Computed values

| formula | theory | remark | result |
|---|---|---|---|
| Im-3m Nb(110) on P-4m2 InGaAs2(112) [zincblende (110)] | r2SCAN+rVV10 | - | minimum atom–atom distance between film and substrate 2.58 angstrom; interfacial dipole shift 0.26 eV |
| ScNi on N-terminated diamond(111) | r2SCAN with HSE06 band edges | this method failed its lab check | electron Schottky barrier 3.95 eV; hole Schottky barrier 1.35 eV |